Simulation summary

Crystal	System	Method	Remark	Vacuum level shift relative to the unmodified surface, referenced to the electrostatic potential deep in the slab [eV]
initially bare TiO2-terminated tetragonal SrTiO3(001) surface with 2 Cl in place of each of 2.5 O per nm²	in-plane supercell area: 1.21 nm2	rev-vdW-DF2//r²SCAN+rVV10	-	1.55
4H-SiC(0001) with each top Si singly capped by H, 9.2 H per nm² of which are replaced by Br	in-plane supercell area: 0.98 nm2	HSE06//r²SCAN+rVV10	a rebuilt layer, which a real surface needn't reach; on the hexagonally stacked one of this polytype's two terraces; r2SCAN+rVV10 missed its lab check on level shifts	0.37
initially bare Ge(100), with buckled dimers (p(2×2)), after adsorbing 9.4 I per nm²	1.28 nm² cell	RPBE//r²SCAN+rVV10	a rebuilt layer, which a real surface needn't reach; r2SCAN+rVV10 missed its lab check on level shifts	1.02
previously adsorbate-free (110) face of GaAs loaded with 6.7 HBr per square nanometer	in-plane supercell area: 1.35 nm2	r²SCAN+rVV10	a rebuilt layer, which a real surface needn't reach; this method missed its lab check on level shifts	-0.44
GaN(0001) surface precovered with 3/4 ML OH and 1/4 ML H2O atop Ga, with 3.8 HF per nm² then adsorbed	in-plane supercell area: 1.05 nm2	rev-vdW-DF2//r²SCAN+rVV10	a rebuilt layer, which a real surface needn't reach; the polar slab has an unscreened field; the starting surface has a lower form	0.72
surface formed by adsorbing HF on bare rutile SnO2(110) at an areal density of 1.6 nm⁻²	in-plane supercell area: 1.29 nm2	RPBE//r²SCAN+rVV10	sensitive to the slab's thickness	0.09
rearranged bare monoclinic ZrO2(001) after replacement of 2.8 O/nm² with 2 Br each	in-plane supercell area: 1.07 nm2	RPBE//r²SCAN+rVV10	a rebuilt layer, which a real surface needn't reach	0.32
reconstructed clean β-Si3N4(0001) surface after replacement of 4.0 N atoms per nm² with 3 Br each	in-plane supercell area: 1.50 nm2	r²SCAN+rVV10	a rebuilt layer, which a real surface needn't reach	0.22
diamond(100)-(2×1), with one H on each dimer atom, after adsorbing 1.0 O per nm²	in-plane supercell area: 1.01 nm2	RPBE//r²SCAN+rVV10	a rebuilt layer, which a real surface needn't reach; r2SCAN+rVV10 missed its lab check on level shifts	0.24
initially clean m-WO3(001) after O → 2 Cl exchange at 2.8 O sites per nm²	in-plane supercell area: 1.08 nm2	r²SCAN+rVV10	-	0.40
anatase TiO2(001), initially bare, in which S has replaced 5.5 O nm⁻²	in-plane supercell area: 1.28 nm2	HSE06//r²SCAN+rVV10	the starting surface has a lower form	1.46